DFT results

[r2SCAN] ZnSr2NSb (P2_1/m, monoclinic), neutral antimony vacancy defect, 30-atom cell: mean outward displacement of first-shell atoms from the defect site = -0.271 Å, maximum host-atom displacement = 0.312 Å
[PBEsol] Pt2CoFe (Cm, monoclinic), neutral platinum vacancy defect (next to 4 Co, 3 Fe and 5 Pt), 36-atom cell: mean outward displacement of first-shell atoms from the defect site = -0.048 Å, maximum host-atom displacement = 0.086 Å
[r2SCAN] SrSiO3 (Pm-3m, cubic), neutral strontium-on-silicon antisite, 40-atom cell: mean outward displacement of first-shell atoms from the defect site = 0.269 Å, maximum host-atom displacement = 0.269 Å
[PBEsol] Ru3GdB2 (P6/mmm, hexagonal), neutral boron vacancy defect, 36-atom cell: mean outward displacement of first-shell atoms from the defect site = 0.023 Å, maximum host-atom displacement = 0.125 Å